Si dopant on the Hf site at the 180° (010) domain wall in orthorhombic Pca2_1 HfO2, no sign change of the tetragonal X2⁻ mode, polar layers in register, net charge 0, defect at fractional position (0, 0, 0) of the nonpolar parent, wall area 53 Å² per defect, wall migration by the shift-inside path (O stays in its cation tetrahedron) by r2SCAN+rVV10 (remark: not checked against measurements; the wall slides freely from some places) → overall migration barrier of the domain wall past the defect in the easier direction 1.204 eV, overall migration barrier of the domain wall past the defect in the harder direction 1.205 eV